## tetragonal AuSn4 [I41/a], (110) slab, slab thickness = 4.4 Å
r²SCAN results
mean distance to the nearest neighbour: 2.769 Å
distance between the film's outermost nuclei: 2.755 Å
shortest distance between two atoms: 2.716 Å

## Heusler Rh2NiSn, (110) slab, slab thickness = 8.6 Å
GGA-PBEsol results
mean distance to the nearest neighbour: 2.594 Å
distance between the film's outermost nuclei: 6.856 Å
shortest distance between two atoms: 2.566 Å

## cubic Pt3Al [Pm-3m], (311) slab, slab thickness = 7.0 Å
r²SCAN results
mean distance to the nearest neighbour: 2.490 Å
distance between the film's outermost nuclei: 5.529 Å
shortest distance between two atoms: 2.420 Å

## MnFe2Ni4Ga [Amm2]
GGA-PBEsol results
mean distance to the nearest neighbour: 2.469 Å
lattice constant a: 4.117 Å
lattice constant b: 5.038 Å
lattice constant c: 8.634 Å
mean distance from Fe to its 12 nearest neighbours: 2.515 Å
mean distance from Ni to its 12 nearest neighbours: 2.510 Å

## monoclinic TaS5 [P21/m], sheet, 2 ML
r2SCAN+D3(BJ) results
mean distance to the nearest neighbour: 2.162 Å
height between the outermost atoms: 10.45 Å
mean spacing of the layers: 6.264 Å

## cubic TaOsSb [F-43m], (110) slab, slab thickness = 6.5 Å
r²SCAN results
mean distance to the nearest neighbour: 2.610 Å
distance between the film's outermost nuclei: 4.811 Å
shortest distance between two atoms: 2.528 Å

## orthorhombic CaBi2O4 [Fdd2], (010) slab, slab thickness = 8.9 Å
GGA-PBEsol results
mean distance to the nearest neighbour: 2.162 Å
distance between the film's outermost nuclei: 7.172 Å
shortest distance between two atoms: 2.108 Å

## orthorhombic In3Al2As4Sb [Imm2], (010) slab, slab thickness = 8.5 Å
HSE results
mean distance to the nearest neighbour: 2.554 Å
distance between the film's outermost nuclei: 7.092 Å
shortest distance between two atoms: 2.432 Å

## fcc Ru, (110) slab, slab thickness = 16.0 Å
r²SCAN results
mean distance to the nearest neighbour: 2.609 Å
distance between the film's outermost nuclei: 14.42 Å
shortest distance between two atoms: 2.541 Å

## monoclinic CdSbSe2I [C2/m], (100) slab, slab thickness = 13.5 Å
HSE results
mean distance to the nearest neighbour: 2.684 Å
distance between the film's outermost nuclei: 11.83 Å
shortest distance between two atoms: 2.541 Å

## CsO2Cl [Cmcm], (100) surface, 12.9 Å film
r²SCAN results
mean distance to the nearest neighbour: 1.946 Å
distance between the film's outermost nuclei: 12.18 Å
shortest distance between two atoms: 1.558 Å

## monoclinic Bi2Sb2S3Te3 [P2/m], sheet, 3 ML
HSE06+D3 results
mean distance to the nearest neighbour: 2.760 Å
height between the outermost atoms: 28.12 Å
mean spacing of the layers: 10.22 Å

## tetragonal WSi2C3 [I-4m2], (100) slab, slab thickness = 7.8 Å
r²SCAN results
mean distance to the nearest neighbour: 1.866 Å
distance between the film's outermost nuclei: 6.537 Å
shortest distance between two atoms: 1.771 Å

## orthorhombic La2OSe2 [Cmc21], (110) slab, slab thickness = 12.0 Å
GGA-PBEsol results
mean distance to the nearest neighbour: 2.527 Å
distance between the film's outermost nuclei: 12.05 Å
shortest distance between two atoms: 2.145 Å

## monoclinic Ba2SrSn2Sb4 [C2/m], (010) slab, slab thickness = 10.7 Å
r²SCAN results
mean distance to the nearest neighbour: 3.066 Å
distance between the film's outermost nuclei: 8.618 Å
shortest distance between two atoms: 2.881 Å

## MgCu2SiSe3Te [Cm], (010) surface, 16.3 Å film
HSE results
mean distance to the nearest neighbour: 2.376 Å
distance between the film's outermost nuclei: 16.33 Å
shortest distance between two atoms: 2.214 Å